Simulation summary

SnTi₂MgSrO₈ in Cm
functional: HSE06
density: 4.617 g/cm3
average nearest-neighbor distance: 1.994 Å
a-axis lattice constant: 10.95 Å
b-axis lattice constant: 6.080 Å
lattice constant c: 5.231 Å
cell angle beta (conventional cell): 110.3 deg

Ge₃N₂ in R3̄m
functional: r²SCAN
density: 6.235 g/cm3
average nearest-neighbor distance: 2.168 Å
a-axis lattice constant: 2.925 Å
lattice constant c: 26.51 Å
Ge-site bond distance averaged over the first neighbor shell: 2.206 Å

HfSe₂IBr in C2
functional: r2SCAN+D3(BJ)
density: 5.980 g/cm3
average nearest-neighbor distance: 2.600 Å
a-axis lattice constant: 6.974 Å
b-axis lattice constant: 12.56 Å
lattice constant c: 7.249 Å
cell angle beta (conventional cell): 108.1 deg

BaLaIn2 in P4/mmm
functional: r²SCAN
density: 6.046 g/cm3
average nearest-neighbor distance: 3.488 Å
a-axis lattice constant: 4.138 Å
lattice constant c: 8.116 Å
mean distance between the lanthanum site and the 8 closest atoms: 3.407 Å

Na₂CsGd₃S₆ in C2/m
functional: PBEsol
density: 4.575 g/cm3
average nearest-neighbor distance: 2.814 Å
a-axis lattice constant: 7.004 Å
b-axis lattice constant: 12.12 Å
lattice constant c: 7.574 Å
cell angle beta (conventional cell): 107.9 deg

SbCu in P6₃/mmc
functional: r²SCAN
density: 7.984 g/cm3
average nearest-neighbor distance: 2.637 Å
a-axis lattice constant: 4.181 Å
lattice constant c: 5.092 Å
mean distance between the antimony site and the 6 closest atoms: 2.729 Å
observed: a = 3.874, c = 5.193 Å (NiAs type, 298 K)

sodium nitrite in Amm2
functional: r²SCAN
density: 2.246 g/cm3
average nearest-neighbor distance: 1.575 Å
a-axis lattice constant: 3.082 Å
b-axis lattice constant: 5.360 Å
lattice constant c: 6.175 Å
mean distance between the sodium site and the 10 closest atoms: 2.705 Å
observed: NaNO2 (body-centered orthorhombic, Imm2): density = 2.168 g/cm³

AuC4N3 in Ima2
functional: HSE06+D3
density: 3.747 g/cm3
average nearest-neighbor distance: 1.290 Å
a-axis lattice constant: 7.428 Å
b-axis lattice constant: 10.62 Å
lattice constant c: 6.448 Å
mean distance between the gold site and the 3 closest atoms: 2.136 Å

TaMgN₂ in R3̄m
functional: PBEsol
density: 9.421 g/cm3
average nearest-neighbor distance: 2.165 Å
a-axis lattice constant: 3.033 Å
lattice constant c: 15.49 Å
mean distance between the magnesium site and the 6 closest atoms: 2.195 Å

Li3PO4 in P-43m
functional: HSE06
density: 1.567 g/cm3
average nearest-neighbor distance: 1.721 Å
a-axis lattice constant: 4.969 Å
O-site bond distance averaged over the first neighbor shell: 1.535 Å
observed: Li3PO4 (β, Pmn21): density = 2.471 g/cm³ (powder, X-ray density, XRD Rietveld refinement)

Au₄GeBi₂S in I4/mmm
functional: r²SCAN
density: 12.61 g/cm3
average nearest-neighbor distance: 2.742 Å
a-axis lattice constant: 7.486 Å
lattice constant c: 6.158 Å
mean distance between the gold site and the 4 closest atoms: 2.854 Å

SnGeSi₆ in Cm
functional: HSE06
density: 3.397 g/cm3
average nearest-neighbor distance: 2.384 Å
a-axis lattice constant: 13.14 Å
b-axis lattice constant: 3.961 Å
lattice constant c: 6.863 Å
cell angle beta (conventional cell): 99.85 deg